Relaxed structures from a DFT study of these cases:
- W on Ga's site with added H near the interface of amorphous SiO2 on amorphous InGaZnO4
- W on Ga's site near the interface of amorphous SiO2 on amorphous InGaZnO4

They can include metastable forms and reference structures, such as a clean host or a free molecule. Learned potentials proposed many of the starting structures, and made any amorphous part.

A periodic cell (Ga19HIn20O150Si35WZn20, charge +1, net moment 1 μB), relaxed in r2SCAN:
246
Lattice="11 0 0 0 11 0 0 0 26.3236" pbc="T T T"
Si 9.316 10.1 0.099
O 4.728 10.299 0.096
O 7.622 9.992 0.159
O 6.72 1.915 0.431
O 9.767 0.564 0.465
O 1.544 7.496 0.511
Zn 8.842 2.158 0.628
O 4.63 3.771 0.599
Zn 0.468 5.801 0.556
Ga 6.275 0.174 0.718
O 2.144 2.521 0.733
O 2.068 10.431 0.822
In 5.396 5.823 0.936
O 9.57 6.04 1.002
O 6.642 7.49 1.158
O 9.997 9.049 1.163
In 8.636 7.575 1.907
Ga 0.902 8.76 1.876
Zn 3.011 3.9 1.969
In 1.889 1.032 2.192
O 9.068 3.315 2.151
O 1.098 4.783 2.183
O 6.049 10.822 2.485
Zn 4.609 9.413 2.644
O 4.294 5.454 2.694
Ga 10.709 3.677 2.843
O 2.691 8.483 2.819
O 10.957 7.532 3.103
O 5.996 2.911 3.16
O 0.702 10.271 3.168
O 0.47 2.083 3.328
O 3.506 10.959 3.326
O 3.151 2.556 3.431
Zn 7.858 2.598 3.43
Zn 3.657 7.034 3.74
O 8.152 8.569 3.665
Ga 5.567 4.577 3.785
Zn 7.46 10.345 3.783
O 7.023 5.708 3.909
Zn 0.841 5.971 3.851
In 5.039 1.255 3.986
O 8.55 0.925 4.134
Ga 2.248 9.859 4.124
O 5.116 8.283 4.23
O 10.389 4.621 4.476
In 10.618 0.661 4.61
Zn 6.838 7.481 4.835
In 9.962 8.248 4.796
O 2.406 6.2 4.982
Ga 2.52 2.221 5.14
O 6.252 10.954 5.254
O 1.684 0.582 5.409
O 4.775 4.606 5.449
In 8.431 5.02 5.354
O 7.335 3.236 5.557
O 2.607 9.074 5.708
O 10.062 10.017 5.779
O 4.201 1.859 5.901
O 8.624 7.021 5.916
Zn 5.075 9.422 5.878
In 7.933 1.243 6.248
O 1.86 3.588 6.245
O 0.214 7.191 6.186
O 10.092 1.931 6.258
Zn 10.874 3.72 6.26
Ga 3.156 4.973 6.271
Ga 1.969 7.556 6.519
Ga 5.691 3.559 6.719
O 6.2 8.03 6.876
O 9.474 4.825 7.295
In 2.049 10.548 7.256
O 3.2 6.447 7.428
O 6.19 1.876 7.497
Ga 9.979 6.715 7.509
O 4.274 10.183 7.506
Ga 4.568 1.015 7.636
O 6.569 4.991 7.651
Zn 9.919 9.982 7.697
O 7.903 10.708 7.85
O 4.021 3.952 7.898
Zn 5.321 6.597 7.963
Ga 7.445 8.844 7.952
O 1.728 8.652 8.233
O 2.826 1.279 8.329
Zn 10.46 1.75 8.253
O 0.34 0.033 8.41
O 9.188 8.243 8.35
O 8.589 2.246 8.454
Ga 2.472 3.075 8.51
Ga 7.97 4.045 8.517
O 0.64 3.293 8.776
O 0.35 6.219 8.803
Ga 7.077 1.155 9.168
In 2.297 6.947 9.422
O 4.442 7.559 9.52
O 5.211 0.65 9.595
Ga 10.775 4.697 9.64
In 4.771 9.589 9.597
O 6.649 3.177 9.75
O 6.818 8.908 9.699
Zn 4.96 4.125 9.906
O 8.924 4.882 9.907
Zn 1.03 9.623 9.919
O 3.258 3.091 10.3
O 3.369 5.626 10.716
O 2.956 10.093 10.738
O 6.223 5.764 10.812
In 8.521 9.363 10.79
O 10.41 10.228 10.796
O 7.795 0.554 10.875
In 3.245 1.118 10.863
O 1.428 8.011 11.126
O 9.838 2.453 11.329
Ga 7.981 5.751 11.295
Ga 4.761 6.724 11.28
In 7.787 2.668 11.398
O 0.464 4.929 11.355
Zn 2.302 4.217 11.564
Ga 10.676 0.855 11.652
O 8.999 7.235 11.698
O 1.364 1.55 11.861
O 4.717 8.441 12.173
In 0.203 6.854 12.345
O 5.966 2.586 12.45
Zn 10.293 3.879 12.604
O 8.113 4.408 12.598
In 2.599 8.938 12.756
O 7.723 9.409 12.778
O 3.707 1.259 12.976
Zn 8.034 0.334 13.076
O 4.48 5.909 13.245
O 10.015 0.134 13.297
O 5.998 0.129 13.417
Si 5.197 1.592 13.495
O 2.456 4.16 13.498
O 2.086 6.858 13.501
W 5.831 9.213 13.514
Zn 8.692 7.905 13.606
O 10.533 8.459 13.626
O 10.281 5.562 13.732
O 1.414 10.31 13.812
In 1.888 1.959 13.899
H 5.24 5.806 13.889
Si 3 5.613 14.01
O 8.265 1.99 14.132
O 10.883 2.738 14.128
Si 10.862 9.975 14.101
In 6.873 3.64 14.27
O 4.008 9.261 14.512
O 6.807 7.966 14.627
O 5.355 2.353 14.882
Si 9.568 2.462 15.007
O 6.31 5.449 14.994
Si 9.796 5.401 15.241
O 8.996 3.973 15.468
O 8.683 6.578 15.524
O 3.324 5.646 15.592
Si 7.047 6.7 15.648
O 10.3 10.043 15.63
O 2.215 1.96 15.866
Si 4.076 9.703 16.098
O 0.05 5.488 16.208
O 5.41 10.626 16.217
O 9.828 1.539 16.286
O 2.772 10.479 16.615
O 7.92 10.773 16.593
Si 9.521 10.987 16.68
O 4.35 8.42 17.025
Si 2.497 1.02 17.116
O 4.509 3.788 17.057
Si 3.534 5.062 17.093
O 6.601 7.034 17.137
Si 6.504 0.198 17.265
O 6.349 1.802 17.434
O 2.066 4.749 17.715
Si 0.572 5.371 17.723
Si 5.222 7.413 17.929
O 3.803 1.458 17.988
Si 4.992 2.544 17.961
O 4.289 6.113 18.074
O 1.266 1.054 18.159
O 10.038 10.685 18.169
O 0.582 6.891 18.286
O 10.54 4.451 18.554
O 6.351 10.529 18.728
Si 10.982 0.683 19.039
O 5.735 8.054 19.325
O 10.056 1.975 19.355
O 5.353 3.088 19.444
O 2.576 8.04 19.625
Si 1.125 7.324 19.738
Si 10.316 3.486 19.836
Si 5.809 9.585 19.915
O 4.278 9.907 20.343
O 3.113 4.01 20.443
O 0.436 10.985 20.406
O 0.131 8.363 20.477
O 1.277 5.975 20.601
O 0.652 3.449 20.733
Si 4.689 3.831 20.701
O 9.079 4.042 20.736
O 5.285 5.327 20.899
Si 3.3 8.752 20.9
Si 1.758 4.533 21.125
Si 0.605 9.678 21.321
O 6.676 9.765 21.255
O 4.051 7.601 21.762
O 2.147 9.459 21.776
O 4.918 2.979 22.051
Si 5.031 6.367 22.11
Si 8.79 3.93 22.326
O 6.487 6.944 22.451
O 7.495 3.016 22.587
O 1.929 4.688 22.714
O 10.764 9.857 22.661
Si 6.7 10.344 22.791
O 6.02 0.808 22.892
O 8.901 8.029 22.862
Si 6.061 2.405 23.033
O 10.135 3.384 23.028
O 8.537 5.389 23.047
O 8.277 10.588 23.11
Si 7.863 6.867 23.252
O 4.389 5.529 23.367
Si 9.407 9.483 23.407
O 6.031 9.339 23.842
Si 2.926 5.046 23.919
O 5.722 2.858 24.553
Si 10.56 3.418 24.596
O 2.361 6.344 24.724
O 0.731 2.332 24.829
O 2.965 3.689 24.815
O 7.594 6.924 24.859
O 9.713 9.463 24.985
O 2.983 0.918 25.146
O 2.821 9.091 25.079
O 10.905 4.913 25.174
O 9.125 3.161 25.348
Si 2.236 2.363 25.442
In 6.184 8.452 25.647
In 8.705 5.254 25.667
Si 2.747 7.578 25.706
Si 3.133 10.471 25.911
Si 5.928 3.221 26.115
O 4.3 7.289 26.188
O 6.856 4.563 26.31

A periodic cell (Ga19HIn20O150Si35WZn20, charge +1, net moment 1 μB), relaxed in r2SCAN:
246
Lattice="11 0 0 0 11 0 0 0 26.3236" pbc="T T T"
O 4.757 10.302 0.005
Si 9.326 10.108 0.124
O 7.635 10.004 0.181
O 6.732 1.918 0.387
O 9.792 0.561 0.524
O 1.536 7.484 0.497
Zn 8.843 2.155 0.575
O 4.653 3.767 0.553
Zn 0.455 5.782 0.568
Ga 6.265 0.183 0.687
O 2.14 2.523 0.693
O 2.111 10.448 0.773
In 5.4 5.815 0.904
O 9.55 6.002 0.998
O 6.657 7.47 1.12
O 9.993 9.019 1.156
Zn 2.975 3.894 1.931
In 8.632 7.556 1.891
Ga 0.869 8.706 1.885
In 1.83 1.01 2.138
O 9.031 3.238 2.161
O 1.04 4.743 2.196
O 5.976 10.813 2.44
O 4.251 5.432 2.638
Zn 4.528 9.409 2.63
O 2.632 8.466 2.815
Ga 10.662 3.627 2.855
O 5.954 2.871 3.126
O 10.905 7.474 3.087
O 0.664 10.265 3.091
O 3.43 10.94 3.302
O 0.459 2.053 3.366
O 3.106 2.548 3.383
Zn 7.804 2.502 3.409
O 8.13 8.572 3.644
Ga 5.496 4.533 3.744
Zn 3.6 7.006 3.708
Zn 7.335 10.302 3.779
In 4.946 1.243 3.94
O 6.955 5.654 3.857
Zn 0.749 5.907 3.9
Ga 2.166 9.862 4.13
O 8.501 0.834 4.159
O 5.071 8.251 4.178
O 10.307 4.527 4.497
In 10.569 0.599 4.604
Zn 6.779 7.439 4.793
In 9.913 8.18 4.789
O 2.37 6.145 4.936
Ga 2.418 2.208 5.073
O 6.101 10.938 5.195
In 8.347 4.961 5.313
O 1.661 0.542 5.366
O 4.698 4.59 5.41
O 7.237 3.18 5.534
O 2.536 9.003 5.678
O 4.117 1.897 5.846
O 8.532 6.966 5.813
O 10.538 9.844 5.764
Zn 4.992 9.373 5.861
O 0.155 6.972 6.099
O 1.754 3.554 6.207
Ga 3.074 4.927 6.247
In 7.832 1.221 6.261
O 10.024 1.809 6.296
Zn 10.757 3.615 6.333
Ga 1.872 7.492 6.478
Ga 5.574 3.499 6.661
O 6.122 7.96 6.821
In 1.819 10.447 7.221
O 9.336 4.784 7.277
O 3.12 6.404 7.4
O 8.004 10.465 7.381
Ga 4.353 0.975 7.545
O 6.023 1.806 7.463
Ga 9.958 6.605 7.487
O 4.137 10.137 7.459
O 6.43 4.927 7.628
Zn 9.849 9.86 7.581
O 3.869 3.864 7.856
Zn 5.247 6.58 7.936
Ga 7.432 8.755 7.868
O 2.592 1.209 8.169
O 9.155 8.093 8.241
O 1.522 8.558 8.174
Zn 10.225 1.613 8.341
O 8.37 2.241 8.383
Ga 2.274 2.988 8.42
Ga 7.852 4.073 8.54
O 0.164 10.914 8.515
O 0.438 3.207 8.684
O 0.336 6.098 8.762
Ga 6.696 1.423 9.21
In 2.252 6.937 9.399
O 4.903 0.734 9.525
O 4.359 7.554 9.468
O 6.718 9.072 9.526
In 4.692 9.602 9.524
Ga 10.708 4.627 9.649
O 6.483 3.251 9.817
Zn 4.725 4.079 9.794
O 8.871 4.78 9.946
Zn 0.469 9.401 9.894
O 3.009 2.989 10.217
O 3.431 5.525 10.604
O 7.494 0.671 10.671
O 6.33 5.91 10.67
O 3.034 9.995 10.818
In 3.054 1.032 10.857
O 10.006 10.169 10.912
O 1.312 8.001 11.049
Ga 4.808 6.694 11.197
In 7.909 9.641 11.179
O 0.436 4.852 11.333
O 9.718 2.332 11.438
Ga 7.974 5.699 11.373
In 7.683 2.592 11.505
Zn 2.273 4.205 11.528
Ga 10.492 0.712 11.823
O 9.068 7.083 11.828
O 1.222 1.363 11.927
O 4.811 8.316 12.182
In 0.206 6.808 12.364
O 5.865 2.59 12.507
Zn 10.261 3.802 12.623
O 8.027 4.351 12.685
In 2.688 8.935 12.687
O 3.663 1.151 12.932
O 4.593 5.707 13.121
O 6.088 0.087 13.329
O 2.225 6.832 13.344
O 2.501 4.12 13.443
Si 5.162 1.458 13.46
W 6.053 9.105 13.494
O 9.898 10.982 13.505
H 5.249 6.261 13.646
Zn 8.714 7.874 13.557
O 10.453 5.434 13.755
O 10.581 8.358 13.752
O 1.429 10.211 13.814
In 1.883 1.9 13.911
Si 3.103 5.566 13.905
O 10.881 2.651 14.117
O 6.321 7.218 14.21
Si 10.903 9.868 14.222
Zn 8.02 0.212 14.296
In 6.684 3.581 14.328
O 8.265 2.099 14.446
O 4.225 9.329 14.433
O 7.644 9.29 14.404
O 5.268 2.137 14.896
Si 9.674 2.559 15.174
Si 9.874 5.495 15.239
O 8.625 6.591 15.245
O 3.422 5.686 15.484
Si 6.989 6.528 15.546
O 9.284 4.053 15.697
O 6.478 5.04 15.653
O 10.464 10.011 15.798
O 2.16 2.037 15.894
Si 4.195 9.77 16.034
O 0.04 5.918 16.234
O 5.569 10.61 16.253
O 10.042 1.553 16.372
O 2.878 10.583 16.432
O 8.058 10.95 16.568
Si 9.689 0.023 16.787
O 6.663 7.354 16.885
O 4.392 3.771 17.029
Si 3.598 5.16 17.013
O 4.299 8.499 17.007
Si 2.548 1.052 17.082
Si 6.609 0.283 17.286
O 6.382 1.879 17.413
O 2.107 5.029 17.649
Si 0.605 5.628 17.707
Si 5.322 7.53 17.797
Si 4.999 2.591 17.929
O 4.493 6.157 17.934
O 3.861 1.448 17.968
O 1.363 0.949 18.179
O 10.067 10.738 18.314
O 0.597 7.096 18.379
O 10.62 4.62 18.509
O 6.538 10.624 18.753
Si 0.068 0.762 19.103
O 5.85 8.133 19.21
O 10.186 2.11 19.282
O 5.377 3.17 19.395
O 2.663 8.154 19.658
Si 10.392 3.627 19.768
Si 1.199 7.475 19.809
Si 5.949 9.627 19.879
O 4.427 9.976 20.32
O 3.165 4.137 20.396
O 0.483 0.162 20.532
O 0.241 8.528 20.567
O 0.708 3.586 20.689
Si 4.735 3.913 20.66
O 9.138 4.133 20.681
O 1.351 6.118 20.66
O 5.35 5.398 20.891
Si 3.417 8.866 20.909
Si 1.821 4.649 21.106
O 6.805 9.749 21.234
Si 0.729 9.834 21.407
O 4.143 7.693 21.77
O 2.296 9.633 21.787
O 4.952 3.03 21.996
Si 5.097 6.433 22.107
Si 8.841 4.001 22.268
O 6.557 7 22.45
O 7.527 3.109 22.523
O 1.993 4.716 22.698
Si 6.81 10.388 22.748
O 6.117 0.852 22.78
O 10.907 9.931 22.771
O 8.99 8.096 22.851
Si 6.111 2.448 22.959
O 10.166 3.422 22.985
O 8.613 5.454 23.015
O 8.386 10.657 23.066
Si 7.945 6.935 23.231
O 4.441 5.586 23.358
Si 9.497 9.546 23.415
O 6.147 9.412 23.83
Si 2.983 5.068 23.905
O 5.761 2.854 24.493
Si 10.584 3.437 24.554
O 2.394 6.344 24.724
O 0.759 2.353 24.775
O 3.008 3.7 24.786
O 7.663 6.975 24.839
O 2.824 9.088 25.047
O 9.725 9.504 25.002
O 3.005 0.933 25.093
O 10.918 4.925 25.157
O 9.151 3.16 25.308
Si 2.261 2.376 25.398
In 8.721 5.265 25.619
In 6.213 8.472 25.621
Si 2.753 7.587 25.702
Si 3.154 10.482 25.856
Si 5.946 3.224 26.056
O 6.867 4.574 26.245
O 4.307 7.317 26.197

A periodic cell (Ga19HIn20O150Si35WZn20, charge -1, net moment 1 μB), relaxed in r2SCAN:
246
Lattice="11 0 0 0 11 0 0 0 26.3236" pbc="T T T"
Si 9.311 10.096 0.116
O 7.622 10.013 0.163
O 9.784 0.566 0.433
O 6.726 1.925 0.366
O 4.628 3.762 0.542
O 1.528 7.514 0.495
Zn 8.841 2.158 0.576
Zn 0.454 5.799 0.576
Ga 6.263 0.193 0.703
O 2.129 2.535 0.688
O 2.151 10.486 0.774
In 5.38 5.829 0.927
O 9.557 6.023 1.005
O 6.655 7.479 1.113
O 9.975 9.037 1.174
In 8.623 7.556 1.93
Ga 0.877 8.698 1.926
Zn 2.97 3.9 1.955
O 9.029 3.25 2.146
In 1.881 1.016 2.166
O 1.048 4.749 2.181
O 6.002 10.791 2.45
O 4.257 5.417 2.659
Zn 4.573 9.38 2.705
Ga 10.669 3.625 2.841
O 2.655 8.457 2.838
O 5.964 2.862 3.119
O 10.915 7.468 3.095
O 0.706 10.264 3.094
O 0.441 2.033 3.315
O 3.47 10.925 3.333
O 3.111 2.538 3.402
Zn 7.826 2.511 3.433
Zn 3.622 6.995 3.744
O 8.131 8.56 3.684
Ga 5.525 4.527 3.76
Zn 7.364 10.299 3.818
O 6.986 5.647 3.873
Zn 0.77 5.903 3.917
In 4.993 1.226 3.97
O 8.528 0.834 4.164
O 5.099 8.219 4.248
Ga 2.192 9.856 4.163
O 10.342 4.518 4.489
In 10.6 0.602 4.607
In 9.919 8.169 4.811
O 2.393 6.125 4.944
Zn 6.802 7.408 4.867
Ga 2.488 2.205 5.12
O 6.127 10.912 5.231
In 8.379 4.945 5.343
O 1.702 0.549 5.381
O 4.736 4.581 5.432
O 7.266 3.157 5.517
O 2.571 8.989 5.71
O 10.621 9.83 5.739
O 4.181 1.885 5.876
O 8.55 6.951 5.852
Zn 5.038 9.324 5.932
O 0.161 6.961 6.1
In 7.873 1.228 6.287
O 10.074 1.822 6.288
O 1.825 3.542 6.261
Zn 10.823 3.622 6.32
Ga 3.126 4.955 6.284
Ga 1.861 7.49 6.513
Ga 5.624 3.506 6.691
O 6.19 7.938 6.939
In 1.891 10.451 7.248
O 9.415 4.757 7.277
O 8.116 10.452 7.32
O 6.091 1.825 7.522
O 2.987 6.359 7.458
Ga 9.994 6.591 7.515
O 4.184 10.146 7.493
Ga 4.434 0.981 7.591
O 6.585 4.891 7.612
Zn 9.95 9.855 7.558
O 3.961 3.849 7.888
Ga 7.522 8.802 7.888
O 2.666 1.209 8.211
O 1.529 8.575 8.208
Zn 10.297 1.615 8.324
Zn 5.704 6.561 8.316
O 9.23 8.108 8.259
O 8.432 2.184 8.393
Ga 2.33 2.998 8.414
O 0.228 10.932 8.517
Ga 7.955 4.006 8.556
O 0.498 3.201 8.699
O 0.352 6.13 8.803
Ga 6.761 1.48 9.321
In 2.31 6.928 9.422
O 4.388 7.575 9.485
O 6.791 9.169 9.533
In 4.75 9.607 9.539
O 4.977 0.746 9.564
Ga 10.793 4.626 9.664
Zn 4.777 3.988 9.81
O 6.585 3.299 9.879
O 8.962 4.727 9.943
Zn 0.433 9.326 9.864
O 3.036 2.971 10.235
O 6.43 6.126 10.371
O 3.576 5.492 10.621
O 7.582 0.761 10.79
In 3.055 1.01 10.838
O 9.975 10.156 10.831
O 3.141 9.978 10.873
O 1.364 8.012 11.066
Ga 8.002 5.722 11.233
Ga 4.898 6.688 11.197
In 7.904 9.704 11.237
O 0.622 4.856 11.3
O 9.747 2.401 11.474
Zn 2.465 4.199 11.605
O 9.213 7.006 11.637
Ga 10.414 0.7 11.734
In 7.706 2.624 11.769
O 1.181 1.23 11.88
O 4.919 8.247 12.215
O 5.637 2.573 12.319
In 0.238 6.799 12.348
Zn 10.707 3.689 12.589
O 7.618 4.556 12.624
In 2.774 8.941 12.712
O 3.594 1.02 12.95
O 4.69 5.652 13.223
O 6.083 0.157 13.274
Zn 8.519 7.875 13.251
Si 5.095 1.457 13.405
O 2.301 6.899 13.355
O 9.827 10.934 13.43
O 2.495 4.201 13.497
W 6.168 9.112 13.478
O 10.434 5.358 13.657
O 10.424 8.306 13.699
In 1.752 1.408 13.948
Si 3.158 5.613 13.918
O 1.333 10.15 13.861
In 6.015 4.008 13.977
H 5.473 6.579 13.988
O 10.937 2.539 14.116
Zn 7.919 0.259 14.217
O 8.256 2.128 14.175
Si 10.765 9.799 14.184
O 4.221 9.342 14.436
O 6.125 7.201 14.507
O 7.511 9.345 14.64
O 5.177 2.268 14.777
Si 9.596 2.53 15.03
Si 9.837 5.454 15.136
O 8.586 6.542 15.152
O 3.428 5.76 15.518
O 9.315 4.011 15.623
O 6.516 4.926 15.703
Si 7.027 6.414 15.664
O 10.343 9.975 15.761
O 2.15 1.838 15.869
Si 4.215 9.729 16.028
O 10.985 5.924 16.159
O 5.471 10.731 16.238
O 9.927 1.532 16.265
O 2.862 10.423 16.561
O 7.97 10.98 16.595
Si 9.594 0.024 16.734
O 4.28 3.777 17.037
Si 3.556 5.203 17.032
O 4.498 8.463 16.972
Si 2.536 0.934 17.114
O 6.807 7.17 17.073
Si 6.533 0.33 17.281
O 6.325 1.923 17.42
O 2.052 5.098 17.644
Si 0.532 5.654 17.639
Si 5.405 7.469 17.849
Si 4.932 2.608 17.916
O 3.826 1.431 17.98
O 4.476 6.154 17.986
O 1.35 0.889 18.216
O 0.498 7.117 18.334
O 10.015 10.747 18.259
O 10.569 4.638 18.464
O 6.453 10.635 18.738
Si 0.009 0.748 19.071
O 10.165 2.121 19.219
O 5.856 8.121 19.271
O 5.307 3.187 19.386
O 2.587 8.164 19.607
Si 10.358 3.636 19.715
Si 1.121 7.485 19.758
Si 5.906 9.64 19.879
O 4.372 9.965 20.299
O 3.125 4.176 20.42
O 0.358 0.162 20.528
O 0.167 8.532 20.531
O 0.67 3.603 20.648
O 9.104 4.113 20.642
O 1.281 6.136 20.62
Si 4.696 3.929 20.661
O 5.333 5.404 20.882
Si 3.348 8.86 20.863
Si 1.761 4.678 21.094
O 6.761 9.803 21.23
Si 0.653 9.83 21.382
O 4.066 7.682 21.724
O 2.227 9.637 21.733
O 4.925 3.036 21.989
Si 5.044 6.446 22.086
Si 8.81 4.007 22.232
O 6.491 7.029 22.447
O 7.504 3.103 22.494
O 1.912 4.762 22.689
O 6.085 0.868 22.807
O 8.929 8.102 22.819
O 10.865 9.905 22.766
Si 6.78 10.405 22.757
O 8.561 5.471 22.924
Si 6.086 2.466 22.961
O 10.135 3.448 22.967
O 8.36 10.664 23.075
Si 7.893 6.933 23.207
O 4.376 5.594 23.321
Si 9.453 9.531 23.417
O 6.126 9.406 23.817
Si 2.919 5.102 23.892
O 5.75 2.898 24.485
Si 10.555 3.467 24.541
O 2.358 6.394 24.701
O 0.733 2.385 24.762
O 2.962 3.735 24.769
O 7.636 6.956 24.814
O 2.819 9.121 25.039
O 9.689 9.448 24.998
O 2.982 0.965 25.061
O 10.892 4.955 25.139
O 9.127 3.183 25.298
Si 2.234 2.401 25.397
In 6.197 8.486 25.628
In 8.699 5.282 25.654
Si 2.739 7.621 25.698
Si 3.164 10.521 25.843
Si 5.93 3.236 26.062
O 4.291 7.325 26.178
O 6.848 4.585 26.26
O 4.774 10.351 26.271

A periodic cell (Ga19HIn20O150Si35WZn20, net moment 2 μB), relaxed in r2SCAN:
246
Lattice="11 0 0 0 11 0 0 0 26.3236" pbc="T T T"
Si 9.322 10.101 0.12
O 7.633 10.015 0.165
O 6.74 1.926 0.375
O 9.8 0.56 0.484
O 4.649 3.763 0.545
O 1.527 7.501 0.483
Zn 8.849 2.152 0.573
Zn 0.46 5.788 0.565
Ga 6.265 0.193 0.683
O 2.133 2.535 0.682
O 2.14 10.477 0.763
In 5.39 5.822 0.91
O 9.56 6.006 0.998
O 6.665 7.468 1.107
O 9.979 9.018 1.161
Zn 2.964 3.904 1.936
In 8.629 7.543 1.919
Ga 0.851 8.695 1.902
In 1.836 1.018 2.138
O 9.023 3.25 2.143
O 1.037 4.751 2.189
O 5.967 10.812 2.429
O 4.235 5.433 2.635
Zn 4.524 9.405 2.642
Ga 10.654 3.634 2.845
O 2.612 8.465 2.816
O 5.946 2.881 3.114
O 10.885 7.472 3.094
O 0.659 10.269 3.08
O 0.444 2.054 3.345
O 3.43 10.937 3.307
O 3.094 2.547 3.377
Zn 7.799 2.517 3.404
Ga 5.493 4.543 3.742
Zn 3.588 7.007 3.71
O 8.118 8.574 3.659
Zn 7.33 10.307 3.771
In 4.944 1.251 3.937
O 6.952 5.668 3.85
Zn 0.738 5.908 3.908
O 8.495 0.842 4.141
Ga 2.156 9.867 4.132
O 5.058 8.249 4.181
O 10.306 4.529 4.492
In 10.559 0.605 4.595
Zn 6.769 7.442 4.805
In 9.902 8.186 4.806
O 2.36 6.147 4.941
Ga 2.411 2.212 5.073
O 6.099 10.942 5.19
In 8.344 4.966 5.312
O 1.65 0.548 5.359
O 4.692 4.594 5.408
O 7.229 3.185 5.527
O 2.521 9.007 5.681
O 4.108 1.898 5.842
O 8.526 6.969 5.837
O 10.533 9.855 5.771
Zn 4.986 9.379 5.858
O 0.147 6.974 6.11
In 7.821 1.219 6.248
O 1.747 3.554 6.214
Ga 3.068 4.929 6.249
O 10.012 1.811 6.291
Zn 10.748 3.618 6.329
Ga 1.865 7.494 6.483
Ga 5.576 3.506 6.659
O 6.114 7.967 6.822
In 1.802 10.452 7.219
O 9.332 4.785 7.288
O 3.115 6.406 7.404
O 7.983 10.479 7.402
Ga 4.346 0.98 7.541
O 6.018 1.808 7.457
Ga 9.946 6.611 7.496
O 4.128 10.141 7.454
O 6.428 4.931 7.631
Zn 9.831 9.878 7.583
O 3.866 3.864 7.856
Zn 5.239 6.578 7.925
Ga 7.427 8.754 7.871
O 2.587 1.209 8.178
O 1.519 8.562 8.189
Zn 10.218 1.619 8.335
O 9.154 8.106 8.257
O 8.365 2.244 8.39
Ga 2.266 2.991 8.417
Ga 7.851 4.077 8.539
O 0.153 10.92 8.523
O 0.431 3.207 8.691
O 0.322 6.111 8.783
Ga 6.698 1.417 9.199
In 2.252 6.932 9.405
O 4.904 0.735 9.519
O 4.36 7.551 9.471
O 6.712 9.061 9.532
In 4.688 9.601 9.506
Ga 10.706 4.626 9.652
O 6.475 3.25 9.814
Zn 4.716 4.075 9.782
Zn 0.448 9.377 9.876
O 8.869 4.76 9.966
O 3.003 2.989 10.22
O 3.439 5.523 10.62
O 7.493 0.67 10.671
O 6.346 5.916 10.688
In 3.054 1.027 10.843
O 3.06 9.991 10.835
O 10.003 10.148 10.92
O 1.317 8.004 11.064
Ga 4.818 6.697 11.188
In 7.901 9.639 11.173
O 0.439 4.842 11.341
Ga 7.985 5.697 11.386
O 9.717 2.318 11.457
In 7.686 2.601 11.483
Zn 2.279 4.202 11.535
Ga 10.494 0.694 11.813
O 9.085 7.074 11.842
O 1.224 1.346 11.928
O 4.816 8.295 12.207
In 0.218 6.799 12.368
O 5.876 2.58 12.509
Zn 10.273 3.787 12.627
O 8.032 4.343 12.698
In 2.691 8.93 12.684
O 3.668 1.149 12.931
O 4.606 5.68 13.146
O 6.091 0.081 13.338
O 2.233 6.82 13.355
Si 5.165 1.453 13.461
O 2.503 4.109 13.455
W 6.058 9.096 13.503
O 9.91 10.976 13.51
Zn 8.723 7.888 13.553
H 5.251 6.25 13.662
O 10.463 5.421 13.76
O 10.594 8.351 13.768
O 1.44 10.211 13.833
In 1.884 1.876 13.907
Si 3.11 5.553 13.913
O 10.887 2.642 14.132
O 6.325 7.215 14.235
Si 10.913 9.864 14.231
Zn 8.027 0.211 14.264
In 6.683 3.582 14.316
O 4.22 9.326 14.44
O 7.656 9.29 14.415
O 8.265 2.094 14.471
O 5.269 2.136 14.896
Si 9.678 2.554 15.185
Si 9.884 5.488 15.24
O 8.638 6.586 15.252
O 3.419 5.681 15.497
Si 7.004 6.517 15.555
O 9.3 4.05 15.714
O 6.497 5.027 15.664
O 10.472 10.008 15.808
O 2.165 2.011 15.896
Si 4.2 9.758 16.036
O 0.054 5.916 16.232
O 5.566 10.61 16.258
O 10.047 1.55 16.388
O 2.882 10.559 16.46
O 8.062 10.944 16.579
Si 9.69 0.019 16.791
O 6.686 7.333 16.906
O 4.389 3.765 17.035
Si 3.602 5.157 17.021
O 4.32 8.485 17.006
Si 2.554 1.036 17.089
Si 6.613 0.28 17.283
O 6.386 1.876 17.416
O 2.113 5.032 17.666
Si 0.61 5.629 17.706
Si 5.337 7.518 17.802
Si 5.002 2.585 17.928
O 4.502 6.149 17.945
O 3.866 1.441 17.973
O 1.373 0.94 18.193
O 10.071 10.732 18.32
O 0.595 7.101 18.374
O 10.623 4.623 18.507
O 6.539 10.621 18.751
Si 0.071 0.757 19.106
O 5.856 8.128 19.217
O 10.194 2.108 19.278
O 5.381 3.165 19.395
O 2.664 8.164 19.648
Si 10.395 3.627 19.763
Si 1.203 7.48 19.802
Si 5.956 9.625 19.878
O 4.434 9.976 20.321
O 3.166 4.129 20.393
O 0.477 0.163 20.541
O 1.361 6.121 20.646
O 0.245 8.529 20.566
O 0.708 3.592 20.687
Si 4.736 3.908 20.66
O 9.134 4.124 20.668
O 5.348 5.393 20.888
Si 3.42 8.867 20.904
Si 1.824 4.651 21.101
O 6.818 9.754 21.227
Si 0.731 9.832 21.411
O 4.14 7.688 21.759
O 2.3 9.635 21.781
O 4.951 3.022 21.993
Si 5.099 6.432 22.102
Si 8.838 4.002 22.257
O 6.558 7.003 22.433
O 7.524 3.11 22.512
O 1.994 4.73 22.69
Si 6.822 10.387 22.744
O 6.125 0.85 22.775
O 8.989 8.097 22.832
O 10.915 9.921 22.777
Si 6.112 2.446 22.959
O 10.162 3.425 22.975
O 8.613 5.461 22.98
O 8.399 10.659 23.059
Si 7.945 6.935 23.22
O 4.441 5.591 23.351
Si 9.499 9.538 23.416
O 6.164 9.399 23.814
Si 2.978 5.088 23.903
O 5.76 2.854 24.487
Si 10.582 3.449 24.547
O 2.391 6.375 24.701
O 0.761 2.369 24.757
O 3.003 3.723 24.783
O 7.668 6.972 24.823
O 2.823 9.109 25.034
O 9.719 9.479 25
O 3.007 0.955 25.067
O 10.916 4.939 25.141
O 9.153 3.168 25.302
Si 2.259 2.392 25.392
In 8.718 5.27 25.634
In 6.215 8.479 25.622
Si 2.748 7.61 25.695
Si 3.165 10.506 25.838
Si 5.945 3.229 26.053
O 6.857 4.584 26.228
O 4.3 7.329 26.189
O 4.774 10.327 26.277
